Computed values

At the DFT (r2SCAN) level, monoclinic Cu2SiSTeSe (P21) (remark: doubtful: two programs disagree under PBEsol) shows a mean electron mass of 0.54 m_e.

According to optB88-vdW, orthorhombic CaAuCsTe2 (Cmme) has a mean electron mass of 0.63 m_e.

At the DFT-PBEsol level, cubic PdCs2H6 (Fm-3m) shows a mean electron mass of 1.03 m_e.

According to hybrid DFT (HSE06), PInO3 (Cmc21) has a mean electron mass of 0.48 m_e.

At the DFT-PBEsol level, RbKAgSb (Ama2) shows a mean electron mass of 0.40 m_e.

According to mBEEF, hexagonal AlFrTe2 (P63/mmc) has a mean electron mass of 0.34 m_e.

According to mTASK, tetragonal ordered Ga0.8Al0.2Sb (I-4) has a mean electron mass of 0.06 m_e.

At the PBEsol+SOC level, trigonal Mo2WS5Se (P3m1) shows a mean electron mass of 0.63 m_e.

At the DFT-PBEsol level, rhombohedral Sc2Mg3O6 (R3m) shows a mean electron mass of 0.79 m_e.

According to DFT-PBEsol, hexagonal LiNa2As (P63/mmc) has a mean electron mass of 0.09 m_e.

At the DFT (LDA) level, tetragonal SnCdNa2O4 (I-4) shows a mean electron mass of 0.31 m_e.

At the DFT (r2SCAN) level, Ca2TaN3 (C2/c) shows a mean electron mass of 0.52 m_e.

According to DFT-PBEsol, orthorhombic lithium iodate (Pmn21) has a mean electron mass of 0.64 m_e.

According to optB86b-vdW, tetragonal CrSr2O2Cl2 (I4/mmm) (remark: not the ground state; doubtful) has a mean electron mass of 0.70 m_e.

According to mBEEF, monoclinic ordered Sn0.5SiGe1.5N4 (Pm) has a mean electron mass of 0.32 m_e.

At the r2SCAN+D3(BJ) level, rhombohedral Al5In2P3As4 (R3m) shows a mean electron mass of 0.34 m_e.

At the r2SCAN+SOC level, orthorhombic ordered Ga0.5Al0.5P0.75Sb0.25 (Cmm2) shows a mean electron mass of 0.22 m_e.

At the DFT (r2SCAN) level, monoclinic PbRb2I4 (C2/m) shows a mean electron mass of 0.54 m_e.

According to DFT-PBEsol, MgHgZnS3 (P3m1) has a mean electron mass of 0.12 m_e.

According to DFT (LDA), tetragonal ordered GaP0.25As0.5Sb0.25 (P-4m2) has a mean electron mass of 0.03 m_e.

At the DFT (r2SCAN) level, K3LuBrCl5 (P1) shows a mean electron mass of 0.47 m_e.

At the GLLB-SC level, trigonal ordered Mg0.25Hg0.25Zn0.5S (P3m1) shows a mean electron mass of 0.20 m_e.

At the r2SCAN+D3(BJ) level, orthorhombic CuS2Cl (C2221) (remark: doubtful) shows a mean electron mass of 0.40 m_e.

At the DFT (r2SCAN) level, orthorhombic PbSi4C5 (Imm2) (remark: doubtful) shows a mean electron mass of 0.36 m_e.

According to DFT-PBEsol, tetragonal BiSrLi (P4/nmm) (remark: doubtful) has a mean electron mass of 0.14 m_e.

At the DFT-PBEsol level, trigonal PbRbSbBr6 (P312) shows a mean electron mass of 0.59 m_e.

According to DFT-PBEsol, monoclinic Ag6AsPS8 (Pm) has a mean electron mass of 0.16 m_e.

At the DFT-PBEsol level, Pb2MgSnTe4 (R3m) shows a mean electron mass of 0.15 m_e.

At the rVV10 level, triclinic Ga4TeS3H4 (P1) shows a mean electron mass of 0.30 m_e.

According to r2SCAN-L, monoclinic ordered Cs0.5Rb0.5KAuSb (Pm) has a mean electron mass of 0.44 m_e.

According to TM, tetragonal ordered Hg0.2Zn0.8Te (I-4m2) has a mean electron mass of 0.08 m_e.

According to DFT (r2SCAN), tetragonal SnGa4As2Se (I-42m) has a mean electron mass of 0.04 m_e.